Computed values

Formula & Space group & Case & Functional & Energy of formation [eV] \\
\hline
SrPbSe2 & R-3m & neutral interstitial O atom (O_{i}), 28-atom simulation cell, with respect to the elemental phases & MACE-MPA-0 (machine-learned potential) & -1.3 \\